Simulation summary

Crystal  Space group  Method  Second-order elastic constant C44 [GPa]  Voigt-Reuss-Hill Poisson ratio ν_VRH  Polycrystalline longitudinal sound velocity [km/s]  Transverse elastic wave velocity in the polycrystal [km/s]  Elastic-constant Debye temperature TD [K]
CaSnO2S  P4/mmm  SevenNet-0 (machine-learned potential)  32.97  0.271  6.430  3.603  467.2